| Crystal | Symmetry | System | Theory | Remark | Result |
|---|---|---|---|---|---|
| platinum in place of an ruthenium atom in amorphous Ru70Ta30 | - | average over sites | r²SCAN | not checked against measurements; a learned potential made the glass | formation energy of the substitutional atom, bulk Pt and Ru references -0.44 eV |
| antipolar orthorhombic (Pbca) ZrO2 co-doped with 3.12 cat.% Ca and 3.12 cat.% W | - | 0 GPa, Zr30CaWO64 quasirandom supercell, single configuration | HSE06 on r2SCAN+rVV10 geometries | not checked against measurements | calculated energy band gap (counting any defect levels) 4.00 eV |
| aqueous cleavage of the Ge-Ge bond of Ge(OH)2-Ge on an edge of a ten-atom cage cut from germanium and capped with H, as on a (100) face (a cluster model of germanium) by HF2⁻ | - | associative pathway, 3 additional explicit waters, etchant concentration 1 mol/L | PBE0-D3(BJ)/SMD//B3LYP-D4 | this method missed its lab check; the change with temperature is unreliable; ωB97M-V's barriers for Ge and SiGe are far above those from measured etch rates | log10 k (Eyring, per bond, k in s⁻¹, 80 °C, 1 M etchant) -5.6 |
| gaseous ReOF2 | - | name: difluorooxorhenium | binary-encounter-Bethe (BEB) theory on G0W0 levels//ωB97X-D3(BJ) | not checked against measurements | peak value of the total electron ionisation cross-section Q_ion 8.67 Å²; electron impact energy at maximum σ_ion 97 eV |
| the gas-phase oxidative addition RuCl2(CO)2 + CH3OH → RuH(CH3O)Cl2(CO)2 | - | - | PBE0-D3(BJ)//ωB97X-D3(BJ) | the same calculation in ωB97M-V missed its lab check on transition metals' reaction enthalpies | enthalpy of reaction at 298 K 99.6 kJ/mol |
| Si-Si bond oxidation of SiF3-Si(SiH3)2GeH3 (SiGe cluster model) by HO2⁻ in aqueous solution | - | stepwise oxidative pathway, 1 M etchant, 3 added explicit waters | ωB97M-V/SMD//B3LYP-D4 | this method missed its lab check | G(reactant complex) − G(separated reactants) at 25 °C 14.3 kJ/mol; relative Gibbs energy of the intermediate adduct (25 °C, separated reactants taken as zero) -57.9 kJ/mol; ΔG(TS2) vs. separated reactants (Si–O formation, Si–Si and O–O scission, H transfer, 25 °C) -20.5 kJ/mol; free energy of the product complex with respect to the isolated reactants at 25 °C -576.9 kJ/mol |
| transition structure for forming WO2Cl and GeH3Cl from WO2Cl2 and GeH3 by gas-phase abstraction | - | on the S = 1/2 spin surface | ωB97X-D3(BJ) | - | W-Cl distance (breaking bond) 2.47 Å; Mayer bond index of the breaking W···Cl bond 0.56; forming Ge–Cl bond length 2.37 Å; Ge–Cl Mayer bond order (forming bond) 0.60 |
| amorphous In-Ga-Zn oxide (In:Ga:Zn = 3:1:1) | - | O atom (bonded to 3 In; 3.32 Å from the defect) at interstitial H (charge -1; as a hydroxyl; nearest metals In at 2.3 Å, Zn at 2.3 Å, Zn at 2.6 Å, In at 2.7 Å and In at 2.8 Å) | r²SCAN | not checked against measurements; a learned potential made the glass; it may ionize in a larger cell; metals trap two of the electrons, and in HSE06 such forms are almost never as stable as charge +1; without the cell's charged background, about 0.2 eV higher per unit of positive charge; with the core hole its sign may differ | initial-state ΔBE(O 1s) vs. the O mean in the defect-free film -0.58 eV; change in the atom's initial-state O 1s binding energy on introducing the defect -0.16 eV |
| N occupying the oxygen site in amorphous 1:1:4 In-Ga-Zn oxide | - | original O-site coordination: Ga, Zn and In at 1.83, 1.98 and 2.05 Å, respectively | r²SCAN | a learned potential made the glass; not checked against measurements, and a related check on crystals missed; one site in one model; includes a lasting rearrangement of the glass | charge-state transition level (+/-) referenced to the VBM 1.01 eV |
| Pd2Si | P-62m, No. 189 | silicon-site nickel, lowest-energy inequivalent site | optB86b-vdW on r2SCAN geometries | not checked against measurements | solution energy of Ni relative to bulk Ni and bulk Si 2.16 eV |
| Ni3Si | Pm-3m, No. 221 | vacancy-assisted calcium migration, on the Ni sublattice, in a pair with one Ni vacancy | RPBE on r2SCAN geometries | not checked against measurements; activation energies built on it missed their lab check | activation energy for migration in three dimensions 1.77 eV; highest saddle-point energy for solute jumps, relative to the most stable solute–vacancy pair 1.77 eV |
| the gas-phase abstraction MoOCl4 + GeH3 → MoOCl3 + GeH3Cl | - | - | PW6B95-D3(BJ)//ωB97X-D3(BJ) | the same calculation in ωB97M-V missed its lab check on transition metals' reaction enthalpies | enthalpy of reaction at 298 K -209.5 kJ/mol |
| cubic Y2O3 | - | yttrium-site aluminum neighboring oxygen-site nitrogen, charge 0, spin 1/2, on the Y site with 6 O at a mean 2.28 Å, about C1 symmetry, nucleus: O with 3 Y at 2.17 to 2.20 Å, 2.83 Å from the atom with the most spin | HSE | - | principal component of A(¹⁷O) with the smallest absolute value -4.78 MHz; ¹⁷O HFC principal value A_ii (second largest in magnitude) -4.96 MHz; largest-magnitude principal value of the ¹⁷O hyperfine tensor -28.1 MHz; core-polarisation term of the isotropic ¹⁷O HFCC 6.42 MHz |
| BCl3 adsorbed on Co(0001), with a full layer of H in fcc hollows | - | coverage 1.19 per nm², intact | r2SCAN+rVV10 | - | net Bader charge of the adsorbate -0.01 e; adsorption-induced work function change -0.05 eV; unsigned net spin moment of the adsorbate by Hirshfeld population analysis 0.00 Bohr magnetons |
| 4H-SiC(000-1) slab whose top-layer C atoms are each capped with a single H | - | etch step (*Si)3CH + HF(g) → (*Si)3CF + H2(g) (HF replacing H), periodic slab with a lateral area of 0.98 nm² | HSE06-D3(BJ)//r2SCAN+rVV10 with a ωB97M-V cluster correction | not checked against measurements; on the hexagonally stacked one of this polytype's two terraces | adsorption energy of the pre-reaction complex (negative if exothermic) -0.18 eV; reaction energy ΔE_r (free reactants → free products) 1.49 eV; relative energy of the adsorbed product state (separated reactants = 0) 1.41 eV; E_des of the gaseous product 0.07 eV |
| diamond (C) | - | substitutional cadmium atom, total spin moment of 3 μB in the +1 charge state and 2 μB in the 0 charge state | DD-r2SCAN | such values missed their lab check | vertical luminescence energy for conduction-band electron capture, initial defect charge +1 3.65 eV; E_opt (vertical), electron photoionization to the conduction band from charge 0 3.92 eV; E_em for hole capture at q = 0 (vertical, if radiative) 1.67 eV; vertical optical ionization energy, hole to the valence band, initial charge state +1 1.93 eV |
| monoclinic HfO2 | P21/c | F on O's site next to Sc on Hf's site, charge +1, spin 1/2, on the O site with 3 Hf at a mean 2.08 Å, about C1 symmetry, nucleus: O with 3 Hf at 2.05 to 2.12 Å, 2.72 Å from the atom with the most spin | PBEsol on HSE06 geometries | - | isotropic ¹⁷O HFCC -3.18 MHz; electron–nuclear dipolar coupling constant T for ¹⁷O (A∥ = A_iso + 2T) -11.1 MHz; ¹⁷O quadrupole coupling constant 0.92 MHz; ∫(ρ↑ − ρ↓) dV over the atom's Voronoi cell 0.070 electrons |
| gaseous Al(OEt)2 | - | name: diethoxoaluminium | G0W0@ωB97X-D3(BJ)//ωB97X-D3(BJ) | not checked against measurements | vertical ionization energy from occupied level 1 (counted from the HOMO, degenerate levels as one) 8.3 eV; vertical ionization energy from occupied level 2 (counted from the HOMO, degenerate levels as one) 10.4 eV; vertical ionization energy from occupied level 3 (counted from the HOMO, degenerate levels as one) 10.9 eV; vertical ionization energy from occupied level 4 (counted from the HOMO, degenerate levels as one) 11.3 eV; vertical ionization energy from occupied level 5 (counted from the HOMO, degenerate levels as one) 13.4 eV; vertical ionization energy from occupied level 6 (counted from the HOMO, degenerate levels as one) 13.7 eV |
| aqueous reaction NH2OH + H16OSi10 (SMILES O[SiH]1[SiH]2[SiH2][SiH]3[SiH2][SiH]([SiH2]2)[SiH2][SiH]1[SiH2]3) → H17NO2Si10 (SMILES NO[Si]1(O)[SiH]2[SiH2][SiH]3[SiH2][SiH]([SiH2]2)[SiH2][SiH]1[SiH2]3) + H2 | - | in pure water, 1 M undissociated molecules, continuum solvation only | ωB97M-V/SMD//B3LYP-D4 | checked against only a few measurements | ΔG at 25 °C -66.5 kJ/mol; electronic reaction energy -68.9 kJ/mol |
| Ge(110), with one F on each top Ge atom | - | etch step (*Ge)GeF3 + H2O(g) → *GeH + GeF3(OH)(g) (H2O breaking the last Ge-Ge back bond; once the site has reacted with 2 F2), 1.36 nm² cell | r2SCAN+rVV10 | may include the relief of strain in an etched pit; other bonds change too | vibrational zero-point energy of the separated products relative to that of the separated reactants -0.04 eV |
| amorphous Ga-Zn-O with Ga:Zn = 1:1 | - | O atom (neighbours Ga at 1.86 Å (which has 5 O), Ga at 1.88 Å (4 O), Zn at 2.03 Å (5 O); 3.64 Å from the defect) at interstitial H (charge -1; as H on metal; nearest metals Zn at 1.6 Å, Zn at 1.8 Å, Ga at 3.1 Å, Ga at 3.2 Å and Zn at 3.3 Å) | r2SCAN ΔSCF | not checked against measurements; a learned potential made the glass; usually not the lowest form at this charge; without the cell's charged background, about 0.2 eV higher per unit of positive charge | XPS chemical shift ΔE_b of the O 1s level relative to its mean in the defect-free film -0.68 eV |
| Zn2SnO4 (P4122) doped to 1.5×10²¹ cm⁻³ with Cl on the O sublattice (3.12% of sites) | - | q = 0 dopants repeated periodically, site bonded to 3 Zn and 1 Sn, r2SCAN lattice constants of the undoped host, site point group 1, spin-orbit omitted | r²SCAN | not checked against measurements | Fermi energy measured from the bottom of the conduction band for rigid filling of the undoped host bands with as many electrons 1.380 eV; DOS at the Fermi level in the rigid-band approximation (undoped host, same electron density) 2.2e+21 per eV per cm³ |
| bond-breaking step CHCC* → CH* + C2* on η2-CuAl(001) (b < c < a) terminated in Al/Cu | - | - | harmonic transition-state theory on rev-vdW-DF2 | this method missed its lab check on barriers; the surface itself rearranges; a much lower path may exist | base-10 logarithm of the forward reaction rate constant in s⁻¹ at 200 °C -6.6; base-10 logarithm of the forward reaction rate constant in s⁻¹ at 300 °C -3.2; base-10 logarithm of the forward reaction rate constant in s⁻¹ at 400 °C -0.7; log10 of the reverse rate constant in s⁻¹ at 300 °C, per site at unit coverages 0.7 |
| clean Rh(111) | - | band of the bend of CH bonded to two C and Ru (the 6th highest in wavenumber of 6 such; 3 modes per cell) at the reacting site after the step RuCp2 → Ru(C5H5)* + C5H5*, lateral cell size 1.0 nm² | GGA-PBEsol | such values missed their lab check in r2SCAN+rVV10; the product may have lower forms | intensity-weighted harmonic frequency ΣI_iω_i/ΣI_i 765 1/cm |
| Y-O bond breaking by HF(aq) plus H3O⁺(aq) in Y2O3 modeled as an Y(OH)F(H2O)-OY(OH)2(H2O) cluster | - | +3 explicit H2O, 1 M etchant in already associated form, alternative to the lowest route found, entering ligand binds the metal first | LC-ωPBE-D3(BJ)/SMD//B3LYP-D4 | this method missed its lab check; the metal has fewer neighbors than in many solids, so may react far more easily than its film; the metal may hold too few waters; ωB97M-V's barriers on metals are below measured ones; forms with a further bridge, which can be much lower, were left out | Gibbs free energy of activation ΔG‡ at 25 °C for the greatest climb from the reactants or any previously reached minimum 53.7 kJ/mol |
| AlN | - | native nitrogen interstitial, total spin moment of 1 μB in the +2 charge state and 2 μB in the +1 charge state | r²SCAN | one charge would lose its carrier to a band; from an extrapolated curve; such barriers missed their lab check, and real ones can be far lower | hole capture barrier from Marcus theory (initial charge state +1) 0.24 eV |
| (10-10) surface of fluorinated wurtzite-type ZnO, 11.9 F atoms/nm² | - | reaction Zn(acnac)* + F* + Hacnac(g) → Zn(acnac)2* + HF(g) (acnac = 4-iminopent-2-en-2-olate) at a top Zn atom (originally bonded to 4 F and 1 O), lateral cell area of 1.34 nm² | RPBE//r2SCAN+rVV10 | not checked against measurements; the surface is metastable, as it has a lower form | ΔE of ligand uptake -0.14 eV |
| α-cristobalite SiO2(101) with 4.9 single silanols per nm² | - | etch step (*O)SiF(CH3)2 + H2O(g) → *OH + SiF(CH3)2(OH)(g) (H2O breaking the last Si-O back bond), 1.63 nm² cell | r2SCAN+rVV10 | - | highest occupied energy level of the slab relative to vacuum after the reaction step and removal of any gaseous product -8.33 eV; lowest unoccupied orbital energy ε_LUMO of the slab relative to E_vac (post-step, any volatile product removed) -1.61 eV; Δμ per cell along the outward normal (final minus initial surface, any gaseous product removed) -0.34 e Å |
| β-Ga2O3 | C2/m | Hf on Ga's site next to a vacancy of O, on the Ga site with 6 O neighbours at a mean 2.00 Å and the O site with 3 Ga neighbours at a mean 1.87 Å, net spin 1 μB at charge +2 and 0 μB at charge +1, in a metastable form at charge +2 | r2SCAN + one-dimensional multiphonon theory with HSE06 coupling | one charge is never the lowest (negative U); the pair isn't bound at some charges; from an extrapolated curve; other routes probably dominate; such values missed their lab check badly, and real capture can be far faster | σ_n (direct multiphonon, 300 K, q = +2) 1e-14 cm² |
| rutile-phase SnO2(110), clean | - | band of the antisymmetric Sn-O stretch of O bonded to Hf and three Sn (the lower in wavenumber of 2 such; one mode per cell) at the reacting site after the step HfCl4 → HfCl3* + Cl*, lateral cell size 1.3 nm² | r2SCAN+rVV10 | such values missed their lab check in r2SCAN+rVV10; the product may have lower forms; less sure, as it couples to atoms that were held | harmonic normal-mode frequency 506 1/cm |
| [Ce(C6H6O7)(H2O)6]⁺(aq) = [Ce(C6H5O7)(H2O)6](aq) + H⁺(aq) | - | ligand, in any protonation state: citrate | r2SCAN-D4/SMD//B3LYP-D4 with 12 explicit outer waters | the same calculation in ωB97M-V/SMD missed its lab check; the method's mean absolute error on like measurements is 2.6 log units; Ce's f orbital was held fixed, which can move it by several kJ/mol | −log K_a at 25 °C 1.2 |
| Au | Fm-3m, No. 225 | (110) cleavage, stepped cut, 2.92 × 8.25 Å cell | PBEsol on rescaled r2SCAN geometries | not checked against measurements | work of cleavage into two relaxed surfaces with the energetically most favourable structure found at the r2SCAN level 2.32 J m⁻² |